We ran r2SCAN+D4 on a (010)-oriented surface of AlAs₃Ga₂ (No. 44) (18.1 Å thick layer) (remark: doubtful: it includes the strain energy of another functional's geometry) and found that its surface formation energy is 0.82 J/m².
When a (11-20)-oriented surface of N₂TaW (No. 156) (4.5 Å thick layer) is calculated with MACE-MPA-0 (machine-learned potential), the surface formation energy is 1.27 J/m².
When a (10-10)-oriented surface of w-AlN (10.8 Å thick layer) is calculated with SCAN (remark: doubtful: it includes the strain energy of another functional's geometry), the surface formation energy is 2.43 J/m².
We ran LDA on the (10-10) surface of FeBC (P63mc) (4.7 Å film) (remark: doubtful: it includes the strain energy of another functional's geometry) and found that its surface formation energy is 2.19 J/m².
When a (11-20)-oriented surface of AlAsGaSb (No. 156) (8.4 Å thick layer) is calculated with PBE (remark: doubtful: it includes the strain energy of another functional's geometry), the surface formation energy is 0.41 J/m².
When the (010) surface of MgV2O6 (C2/m) (5.2 Å film) is calculated with BLYP (remark: doubtful: it includes the strain energy of another functional's geometry), the surface formation energy is 0.27 J/m².
We ran PBE on a (110)-oriented surface of AlCoNiTi (No. 99) (6.2 Å thick layer) (remark: doubtful: it includes the strain energy of another functional's geometry) and found that its surface formation energy is 1.75 J/m².
We ran PBEsol on a (010)-oriented surface of N₂TiZr₃ (No. 38) (11.5 Å thick layer) (remark: doubtful: it includes the strain energy of another functional's geometry) and found that its surface formation energy is 2.48 J/m².
When a (100)-oriented surface of CaO₂Pb (No. 51) (7.4 Å thick layer) is calculated with SevenNet-l3i5 (machine-learned potential), the surface formation energy is 0.32 J/m².
We ran PET-MAD-S 1.6 (machine-learned potential) on a (11-20)-oriented surface of N₄Ti₃Zr (No. 166) (4.6 Å thick layer) and found that its surface formation energy is 3.08 J/m².
When a (11-20)-oriented surface of BrMg₂P (No. 160) (12.7 Å thick layer) is calculated with PBE, the surface formation energy is 0.34 J/m².
We ran PBEsol on a (110)-oriented surface of fcc Cu (6.3 Å thick layer) and found that its surface formation energy is 1.92 J/m². In the lab, Cu (Fm-3m) shows a mean surface energy of 1.65 J/m² (solid-vapour).
When a (10-10)-oriented surface of HgSe (No. 154) (12.4 Å thick layer) is calculated with MACE-MPA-0 (machine-learned potential), the surface formation energy is 0.15 J/m².
When the (010) surface of La2ScInO6 (P21/c) (8.6 Å film) is calculated with SevenNet-0 (machine-learned potential), the surface formation energy is 1.02 J/m².
We ran PBE on the (010) surface of PtNiGe2 (Pmn21) (11.2 Å film) and found that its surface formation energy is 1.47 J/m².
We ran MACE-MPA-0 (machine-learned potential) on a (0001)-oriented surface of MoW₄ (No. 166) (4.5 Å thick layer) and found that its surface formation energy is 3.73 J/m².
We ran PET-OMat-S (machine-learned potential) on a (11-20)-oriented surface of AsBi (No. 160) (12.6 Å thick layer) and found that its surface formation energy is 0.40 J/m².
When a (11-20)-oriented surface of HgS₂Ta (No. 166) (8.3 Å thick layer) is calculated with PET-MAD-S 1.6 (machine-learned potential), the surface formation energy is 0.53 J/m².
We ran PBE on a (10-10)-oriented surface of LuN₃Sc₂ (No. 164) (5.6 Å thick layer) (remark: doubtful: it includes the strain energy of another functional's geometry) and found that its surface formation energy is 3.19 J/m².
When a (11-20)-oriented surface of AlCSiTa (No. 160) (7.6 Å thick layer) is calculated with PET-OMat-S (machine-learned potential), the surface formation energy is 1.69 J/m².
When a (010)-oriented surface of BCoNi (No. 46) (4.9 Å thick layer) is calculated with PBEsol, the surface formation energy is 3.20 J/m².
When a (001)-oriented surface of beta-O₂Sb (3.9 Å thick layer) is calculated with WC (remark: doubtful: it includes the strain energy of another functional's geometry), the surface formation energy is 1.11 J/m².
When a (001)-oriented surface of Hf₂N₃Ti (No. 71) (14.0 Å thick layer) is calculated with CHGNet 0.3.0 (machine-learned potential), the surface formation energy is 1.24 J/m².
When a (100)-oriented surface of Mo₂Na₃O₆W (No. 12) (5.1 Å thick layer) is calculated with PBE, the surface formation energy is 1.53 J/m².